First-principles data

r2SCAN+rVV10 run on rhombohedral AlCuCaBa (R3m) finished: plasma frequency = 3.11 eV, rms Fermi velocity = 3.67 ×10⁵ m/s, resistivity times mean free path = 22.0 ×10⁻¹⁶ Ω m², lowest plasma frequency = 2.06 eV, highest plasma frequency = 3.52 eV, resistivity times mean free path along best axis = 18.0 ×10⁻¹⁶ Ω m²